Computed values

Y3RuIn3Ge2 (space group P-62m) | r2SCAN meta-GGA | real relative permittivity (n² − k²) at 633 nm: 11 | ε″(633 nm): 18
ErMnGe (space group Pnma, no. 62) | r2SCAN meta-GGA | Ge 4p electron count per atom (filled states): 3.4 | centre of gravity of the occupied Ge 4p states with respect to the Fermi energy: -2.81 eV